First-principles data

Calculations on tetragonal ThPaPt<sub>4</sub> [I4mm] with DFT-r2SCAN yield a net magnetization of 0.00 Bohr magnetons per atom.
With DFT-r2SCAN, we obtain for monoclinic V<sub>5</sub>Ni<sub>3</sub>P<sub>4</sub> [Pm] a net magnetization of 0.00 Bohr magnetons per atom.
With DFT-r2SCAN, we obtain for Zr3In [Pm-3m] a net magnetization of 0.00 Bohr magnetons per atom.
With DFT-r2SCAN, we obtain for NbBeC [P-6m2] a net magnetization of 0.00 Bohr magnetons per atom.
Calculations on cubic LiScCu<sub>2</sub> [Fm-3m] with DFT-PBE yield a net magnetization of 0.00 Bohr magnetons per atom.
With r²SCAN+rVV10, we obtain for rhombohedral CsNi<sub>2</sub>Se<sub>3</sub> [R-3m] a net magnetization of 0.00 Bohr magnetons per atom.
With DFT-r2SCAN, we obtain for tetragonal SrErMg<sub>2</sub> [P4/mmm] (remark: 4f moments left out) a net magnetization of 0.07 Bohr magnetons per atom.
Calculations on rhombohedral AgNbO<sub>3</sub> (silver niobate) [R3c] with DFT-r2SCAN yield a net magnetization of 0.00 Bohr magnetons per atom.
Calculations on tetragonal Zr<sub>2</sub>NbCu [P4/mmm] with DFT-r2SCAN yield a net magnetization of 0.00 Bohr magnetons per atom.
Calculations on cubic PaH<sub>2</sub> [Fm-3m] with DFT-PBEsol yield a net magnetization of 0.31 Bohr magnetons per atom.
With DFT-r2SCAN, we obtain for orthorhombic NaGa<sub>2</sub> [Imma] a net magnetization of 0.00 Bohr magnetons per atom.
Calculations on triclinic Zr(SCN)<sub>2</sub>Cl<sub>2</sub> [P-1] with r²SCAN+D4 yield a net magnetization of 0.00 Bohr magnetons per atom.
Calculations on orthorhombic CuAuS [Cmcm] with DFT-HSE06 yield a net magnetization of 0.00 Bohr magnetons per atom.
With DFT-r2SCAN, we obtain for trigonal InTe<sub>2</sub> [P-3m1] a net magnetization of 0.00 Bohr magnetons per atom.
With DFT-r2SCAN, we obtain for orthorhombic Cs<sub>2</sub>SbO<sub>2</sub>(PO<sub>4</sub>) [Cmcm] a net magnetization of 0.00 Bohr magnetons per atom.
With DFT-r2SCAN, we obtain for monoclinic Rb<sub>3</sub>BN<sub>2</sub> [C2/c] a net magnetization of 0.00 Bohr magnetons per atom.
With DFT-r2SCAN, we obtain for delta′-LiAl<sub>3</sub> [Pm-3m] a net magnetization of 0.00 Bohr magnetons per atom.
Calculations on triclinic AlVO<sub>4</sub> (aluminum vanadate) [P-1] with DFT-r2SCAN yield a net magnetization of 0.00 Bohr magnetons per atom.
With DFT-r2SCAN, we obtain for Li3Ni2Si2 [R-3m] a net magnetization of 0.00 Bohr magnetons per atom.
Calculations on tetragonal NaGaI<sub>4</sub> [I-4] with r²SCAN+rVV10 yield a net magnetization of 0.00 Bohr magnetons per atom.
Calculations on Ca2SnGeTe4 [Cmc21] with DFT-r2SCAN yield a net magnetization of 0.00 Bohr magnetons per atom.
Calculations on monoclinic Ba<sub>8</sub>Ti<sub>3</sub>SiS<sub>16</sub> [Cm] with DFT-r2SCAN yield a net magnetization of 0.00 Bohr magnetons per atom.
With r²SCAN+rVV10, we obtain for triclinic Si<sub>2</sub>TeO<sub>7</sub> [P-1] a net magnetization of 0.00 Bohr magnetons per atom.
Calculations on hexagonal CaYPt<sub>2</sub>P<sub>2</sub> [P-6m2] with r²SCAN+rVV10 yield a net magnetization of 0.00 Bohr magnetons per atom.
Calculations on tetragonal CaNiN (calcium nickel nitride) [P4/mmm] with DFT-PBEsol yield a net magnetization of 0.00 Bohr magnetons per atom.
Calculations on monoclinic Li<sub>4</sub>Zn<sub>3</sub>O<sub>5</sub> [C2] with DFT-r2SCAN yield a net magnetization of 0.00 Bohr magnetons per atom.
With r²SCAN+rVV10, we obtain for triclinic K<sub>2</sub>Na<sub>2</sub>Se<sub>3</sub>S<sub>3</sub> [P1] a net magnetization of 0.00 Bohr magnetons per atom.
Calculations on tetragonal Li<sub>2</sub>Ni<sub>4</sub>GeSi [P4/mmm] with DFT-r2SCAN yield a net magnetization of 0.00 Bohr magnetons per atom.
Calculations on LiCa [Pm-3m] with DFT (LDA) yield a net magnetization of 0.00 Bohr magnetons per atom.
With DFT-r2SCAN, we obtain for rhombohedral Rb<sub>4</sub>HgAs<sub>2</sub> [R-3m] a net magnetization of 0.00 Bohr magnetons per atom.
Calculations on rhombohedral NaLiSb<sub>2</sub>Te<sub>4</sub> [R-3m] with DFT-r2SCAN yield a net magnetization of 0.00 Bohr magnetons per atom.
With r²SCAN+rVV10, we obtain for LiCdBSe3 [P21] a net magnetization of 0.00 Bohr magnetons per atom.